Computed values

Compound; Case; Theory; Remark; net Ru atom uptake per ALD cycle at 100 °C [atoms/nm²]
thermal ALD of Ru on Ru(10-15) from Ru(PhEt)(chd), then NH3; doses: 10 Pa for 2 s then 100 Pa for 10 s, with 5 s purges, PhEt: ethylbenzene, chd: 1,3-cyclohexadiene; a mean-field microkinetic model on r²SCAN+rVV10//rev-vdW-DF2 (worse than guessing on published processes); "this model missed its lab check; every site acts as a step edge in the model; the precursor already loosens a ligand as it lands; the model has no sink for the precursor's carbon, so any that stays limits growth; unlimited, CVD-like growth from an endless supply of gas, with solid C favoured"; 0.17